compound & system & method & remark & result \\
\hline
amorphous In-Ga-Zn oxide (In:Ga:Zn = 3:1:1) & O atom (bonded to 1 In and 2 Ga; 3.74 Å from the defect) at interstitial H (charge -1; as H on metal; nearest metals In at 1.8 Å, Ga at 1.9 Å, In at 2.8 Å, In at 3.0 Å and In at 3.2 Å) & r2SCAN & not checked against measurements; a learned potential made the glass; usually not the lowest form at this charge; without the cell's charged background, about 0.2 eV higher per unit of positive charge; with the core hole its sign may differ & initial-state ΔBE(O 1s) vs. the O mean in the defect-free film -0.09 eV; O 1s BE shift (initial state only, same atom, defective minus pristine) -0.27 eV \\
a-InGaZnO4 (cooling rate 3 K/ps) & O atom (bonded to 2 In and 1 Ga; 3.31 Å from the defect) at an O vacancy holding one H (charge +1; as H on metal; the missing O was bonded to 2 Ga and 1 Zn; nearest metals Ga at 1.7 Å, Zn at 1.8 Å, Ga at 2.1 Å, Zn at 3.6 Å and In at 3.6 Å) & r2SCAN & not checked against measurements; a learned potential made the glass; includes a lasting rearrangement of the glass; without the cell's charged background, about 0.2 eV higher per unit of positive charge; with the core hole its sign may differ & initial-state ΔBE(O 1s) vs. the O mean in the defect-free film -0.13 eV; O 1s BE shift (initial state only, same atom, defective minus pristine) 0.00 eV \\
amorphous InGaO_x (In/Ga = 3/1) & O atom (bonded to 2 In and 1 Ga; 1.77 Å from the defect) at interstitial H (charge -1; as a hydroxyl; nearest metals In at 2.6 Å, In at 2.8 Å, In at 2.8 Å, In at 2.9 Å and Ga at 3.0 Å) & r2SCAN & not checked against measurements; a learned potential made the glass; the structure isn't a minimum in HSE06; it may ionize in a larger cell; metals trap two of the electrons, and in HSE06 such forms are almost never as stable as charge +1; includes a lasting rearrangement of the glass; without the cell's charged background, about 0.2 eV higher per unit of positive charge; with the core hole its sign may differ & initial-state ΔBE(O 1s) vs. the O mean in the defect-free film 0.27 eV; O 1s BE shift (initial state only, same atom, defective minus pristine) -0.01 eV \\
amorphous oxide with a metal composition of In:Ga:Zn = 4:2:3 & O atom (of a hydroxyl; neighbours In at 2.08 Å (which has 5 O), In at 2.10 Å (6 O); H at 1.013 Å; 1.01 Å from the defect) at interstitial H (charge -1; as a hydroxyl; nearest metals In at 2.6 Å, In at 2.7 Å, In at 2.8 Å, In at 2.8 Å and Zn at 3.1 Å) & r2SCAN & not checked against measurements; a learned potential made the glass; it may ionize in a larger cell; metals trap two of the electrons, and in HSE06 such forms are almost never as stable as charge +1; includes a lasting rearrangement of the glass; without the cell's charged background, about 0.2 eV higher per unit of positive charge; with the core hole its sign may differ & initial-state ΔBE(O 1s) vs. the O mean in the defect-free film 0.12 eV; O 1s BE shift (initial state only, same atom, defective minus pristine) 0.30 eV \\
amorphous InGaO_x (In/Ga = 2/1) & O atom (bonded to 2 In and 2 Ga; 3.28 Å from the defect) at interstitial H (charge +1; as a hydroxyl; nearest metals Ga at 2.3 Å, Ga at 2.5 Å, In at 2.7 Å, In at 3.1 Å and In at 3.3 Å) & r2SCAN & not checked against measurements; a learned potential made the glass; includes a lasting rearrangement of the glass; without the cell's charged background, about 0.2 eV higher per unit of positive charge; with the core hole its sign may differ & initial-state ΔBE(O 1s) vs. the O mean in the defect-free film 0.73 eV; O 1s BE shift (initial state only, same atom, defective minus pristine) -0.15 eV \\
amorphous InZnO_x (In/Zn = 1/1) & O atom (bonded to 4 Zn; 3.82 Å from the defect) at interstitial H (charge +1; as a hydroxyl; nearest metals Zn at 2.2 Å, Zn at 2.3 Å, In at 2.4 Å, Zn at 2.8 Å and In at 2.9 Å) & r2SCAN & not checked against measurements; a learned potential made the glass; without the cell's charged background, about 0.2 eV higher per unit of positive charge; with the core hole its sign may differ & initial-state ΔBE(O 1s) vs. the O mean in the defect-free film 0.03 eV; O 1s BE shift (initial state only, same atom, defective minus pristine) 0.27 eV \\
GeO2/Ge(111) interface & model's only O atom bonded to one Ge and one H in the amorphous GeO2 in a stack & PBEsol on HSE06 geometries & atoms' shifts narrowly missed their lab check; one small model of the interface & O 1s ΔBE (initial state) vs. the a-GeO2 interior average -0.41 eV \\
In2O3 (amorphous) & O atom (bonded to 4 In; 2.90 Å from the defect) at an O vacancy (charge +2; the missing O was bonded to 4 In; nearest metals In at 1.9 Å, In at 2.3 Å, In at 2.6 Å, In at 2.8 Å and In at 3.0 Å) & r2SCAN & not checked against measurements; a learned potential made the glass; without the cell's charged background, about 0.2 eV higher per unit of positive charge; with the core hole its sign may differ & initial-state ΔBE(O 1s) vs. the O mean in the defect-free film 0.88 eV; O 1s BE shift (initial state only, same atom, defective minus pristine) 0.28 eV \\
amorphous oxide with a metal composition of In:Ga:Zn = 1:1:2 & O atom (bonded to 1 Ga and 3 Zn; 3.93 Å from the defect) at interstitial H (charge -1; as H on metal; nearest metals Zn at 1.7 Å, In at 1.9 Å, Zn at 2.3 Å, Zn at 2.9 Å and Ga at 3.1 Å) & r2SCAN & not checked against measurements; a learned potential made the glass; usually not the lowest form at this charge; includes a lasting rearrangement of the glass; without the cell's charged background, about 0.2 eV higher per unit of positive charge; with the core hole its sign may differ & initial-state ΔBE(O 1s) vs. the O mean in the defect-free film 0.35 eV; O 1s BE shift (initial state only, same atom, defective minus pristine) 0.00 eV \\
amorphous In-Ga-Zn oxide (In:Ga:Zn = 3:1:2) & O atom (bonded to 1 Ga and 3 Zn; 2.74 Å from the defect) at interstitial H (charge -1; as a hydroxyl; nearest metals Zn at 2.3 Å, Ga at 2.4 Å, Zn at 2.7 Å, In at 2.8 Å and Ga at 2.8 Å) & r2SCAN & not checked against measurements; a learned potential made the glass; it may ionize in a larger cell; metals trap two of the electrons, and in HSE06 such forms are almost never as stable as charge +1; includes a lasting rearrangement of the glass; without the cell's charged background, about 0.2 eV higher per unit of positive charge; with the core hole its sign may differ & initial-state ΔBE(O 1s) vs. the O mean in the defect-free film -0.57 eV; O 1s BE shift (initial state only, same atom, defective minus pristine) 0.11 eV \\
amorphous oxide with a metal composition of In:Ga:Zn = 2:1:2 & O atom (bonded to 2 In and 2 Zn; 3.43 Å from the defect) at interstitial H (charge -1; as a hydroxyl; nearest metals Zn at 2.5 Å, In at 2.6 Å, Ga at 2.6 Å, Zn at 2.6 Å and Zn at 2.7 Å) & r2SCAN & not checked against measurements; a learned potential made the glass; it may ionize in a larger cell; metals trap two of the electrons, and in HSE06 such forms are almost never as stable as charge +1; without the cell's charged background, about 0.2 eV higher per unit of positive charge; with the core hole its sign may differ & initial-state ΔBE(O 1s) vs. the O mean in the defect-free film 0.17 eV; O 1s BE shift (initial state only, same atom, defective minus pristine) -0.12 eV \\
amorphous In-Zn oxide (In:Zn = 5:1) & O atom (bonded to 3 In and 1 Zn; 3.56 Å from the defect) at interstitial H (charge +1; as a hydroxyl; nearest metals Zn at 2.2 Å, In at 2.5 Å, In at 2.5 Å, Zn at 2.7 Å and In at 2.8 Å) & r2SCAN & not checked against measurements; a learned potential made the glass; without the cell's charged background, about 0.2 eV higher per unit of positive charge; with the core hole its sign may differ & initial-state ΔBE(O 1s) vs. the O mean in the defect-free film -0.05 eV; O 1s BE shift (initial state only, same atom, defective minus pristine) 0.10 eV \\
Ga2O3 (amorphous) & O atom (bonded to 3 Ga; 3.39 Å from the defect) at an O vacancy (charge 0; the missing O was bonded to 3 Ga; nearest metals Ga at 1.2 Å, Ga at 1.9 Å, Ga at 2.5 Å, Ga at 3.3 Å and Ga at 3.4 Å) & r2SCAN & not checked against measurements; a learned potential made the glass; includes a lasting rearrangement of the glass; with the core hole its sign may differ & initial-state ΔBE(O 1s) vs. the O mean in the defect-free film -0.29 eV; O 1s BE shift (initial state only, same atom, defective minus pristine) 0.07 eV \\
amorphous oxide with a metal composition of In:Ga:Zn = 2:1:1 & O atom (bonded to 3 Ga; 2.74 Å from the defect) at an O vacancy holding two H (charge 0; as two H on metals; the missing O was bonded to 2 Ga and 1 Zn; nearest metals Ga at 1.9 Å, Zn at 1.9 Å, Ga at 2.2 Å, Ga at 2.8 Å and In at 3.6 Å) & r2SCAN & not checked against measurements; a learned potential made the glass; includes a lasting rearrangement of the glass; with the core hole its sign may differ & initial-state ΔBE(O 1s) vs. the O mean in the defect-free film -0.08 eV; O 1s BE shift (initial state only, same atom, defective minus pristine) -0.51 eV \\
amorphous InGaO_x (In/Ga = 1/1) & O atom (bonded to 3 In and 1 Ga; 3.12 Å from the defect) at interstitial H (charge -1; as a hydroxyl; nearest metals In at 2.4 Å, In at 2.5 Å, Ga at 2.8 Å, In at 2.9 Å and In at 3.0 Å) & r2SCAN & not checked against measurements; a learned potential made the glass; it may ionize in a larger cell; metals trap two of the electrons, and in HSE06 such forms are almost never as stable as charge +1; includes a lasting rearrangement of the glass; without the cell's charged background, about 0.2 eV higher per unit of positive charge; with the core hole its sign may differ & initial-state ΔBE(O 1s) vs. the O mean in the defect-free film 0.52 eV; O 1s BE shift (initial state only, same atom, defective minus pristine) -0.28 eV \\
amorphous oxide with a metal composition of In:Ga:Zn = 1:3:2 & O atom (neighbours Ga at 1.84 Å (which has 4 O), Ga at 1.86 Å (5 O), Zn at 1.91 Å (5 O)), pristine structure from quench run 3 & r2SCAN & not checked against measurements; a learned potential made the glass & initial-state ΔBE(O 1s) vs. the O mean in the defect-free film -0.22 eV \\